First-principles data

formula & space group & system & theory & scalar surface stress ½ Tr f (positive if tensile) [N/m] \\
\hline
Ga4GeSb2Te & I-42m & (101) surface, ending in half a plane of Te over Ga & r²SCAN+rVV10 & 0.5 \\
NiZnSb & F-43m & (110) surface, ending in NiZnSb over NiZnSb & r²SCAN & 0.9 \\
TlHgAsS$_{3}$ (111) & Cmce, no. 64 & S-terminated, with TlS beneath & r²SCAN+rVV10 & 0.1 \\
Ba$_{3}$ScTe$_{5}$ (10$\bar{1}$0) & P6$_{3}$/mcm, no. 193 & Ba-terminated, with Te beneath & r²SCAN+rVV10 & 0.1 \\
Ba$_{2}$InSn (100) & P2$_{1}$/m, no. 11 & Sn-terminated, with Ba beneath & r²SCAN & -0.1 \\
Mg$_{8}$Pd (101) & I4/mmm, no. 139 & terminated by 3 Mg, with Mg$_{2}$Pd beneath & r²SCAN & 1.3 \\
C$_{14}$H$_{14}$Cl$_{2}$N$_{4}$Zn (10$\bar{1}$) & P2$_{1}$, no. 4 & H-terminated, with H beneath & r²SCAN+rVV10 & 0.0 \\
YCoGe$_{2}$ (001) & Cmcm, no. 63 & YCoGe$_{2}$-terminated, with YCoGe$_{2}$ beneath & r²SCAN & 2.5 \\
Li$_{8}$PtO$_{6}$ (0001) & R$\bar{3}$, no. 148 & terminated by 3 Li, with 3 O beneath & r²SCAN & 1.6 \\
BaMn2Sn2 & I4/mmm & (103) surface, ending in Mn over Sn & r²SCAN & 0.3 \\
SrAu$_{5}$ (10$\bar{1}$0) & P6/mmm, no. 191 & terminated by half a plane of Au, with Au beneath & r²SCAN & 1.0 \\
SrPd$_{2}$Cu$_{3}$ (10$\bar{1}$0) & P6/mmm, no. 191 & terminated by half a plane of SrCu, with Pd beneath & r²SCAN & 1.2 \\
KTe$_{3}$O$_{6}$F (01$\bar{1}$2) & R$\bar{3}$, no. 148 & Te-terminated, with O beneath & r²SCAN & -0.3 \\
V6SiSb & Pm-3 & (111) surface, ending in half a plane of Si over 3 V & r²SCAN & 0.5 \\
rubidium tetrathiotungstate (Rb$_{2}$WS$_{4}$) & Pnma, no. 62 & (100) surface, S-terminated, with Rb beneath & r²SCAN+rVV10 & 0.1 \\
BaPt$_{2}$Ga$_{2}$ (100) & P2$_{1}$/c, no. 14 & Ga-terminated, with Pt and Ba beneath & r²SCAN & 0.7 \\
YNiAl4Ge2 & R-3m & (10-14) surface, ending in Al over Al and Ge & r²SCAN & 0.9 \\
BaSrAuGe$_{2}$Si (010) & Fmmm, no. 69 & terminated by half a plane of BaSr, with AuGe$_{2}$Si beneath & r²SCAN & 0.1 \\
Sr$_{10}$Bi$_{4}$O$_{3}$ (101) & I4/mmm, no. 139 & terminated by half a plane of SrO, with Sr, SrO and Sr beneath & r²SCAN+rVV10 & 1.3 \\
Sc$_{2}$TeS$_{2}$ (011) & Immm, no. 71 & S-terminated, with Sc beneath & r²SCAN+rVV10 & 0.3 \\
Ti$_{2}$NbBi (110) & P4/mmm, no. 123 & Ti$_{2}$NbBi-terminated, with Ti$_{2}$NbBi beneath & r²SCAN & 2.5 \\
HfCuSi2 & P4/nmm & (100) surface, ending in HfCuSi2 over HfCuSi2 & r²SCAN & 1.0 \\
NiPd$_{5}$ (100) & P4/mmm, no. 123 & terminated by half a plane of Pd, with NiPd$_{2}$ beneath & r²SCAN & 1.0 \\
Ga$_{4}$NbO$_{8}$ (20$\bar{1}$) & C2/m, no. 12 & O-terminated, with Ga beneath & r²SCAN & 1.7 \\
tetragonal Zr$_{2}$Cu (110) & - & Zr$_{2}$Cu-terminated, with Zr$_{2}$Cu beneath & r²SCAN & 1.7 \\
Ca2PdAl3 & P63/mmc & (0001) surface, ending in half a plane of Pd over Ca & r²SCAN & 0.8 \\
Sr$_{4}$Cu$_{3}$Mn$_{2}$O$_{4}$S$_{4}$ (001) & Ibam, no. 72 & terminated by half a plane of Cu, with 2 S beneath & r²SCAN & -0.5 \\
Ag$_{2}$Te$_{2}$S (001) & C2/m, no. 12 & S-terminated, with Ag beneath & r²SCAN+rVV10 & 0.4 \\
Ba$_{10}$Cu$_{5}$O$_{17}$ (001) & P$\bar{1}$, no. 2 & terminated by half a plane of Cu, with O and BaO beneath & r²SCAN & 0.2 \\
EuRh$_{2}$P$_{2}$ (103) & I4/mmm, no. 139 & Rh-terminated, with P beneath & r²SCAN & -0.1 \\
MgAu5Ga & P4/mmm & (001) surface, ending in half a plane of Ga over 2 Au & r²SCAN & 2.4 \\
α-AgSbS2 & C2/c & (102) surface, ending in S over S and Ag2Sb2 & r²SCAN & 0.1 \\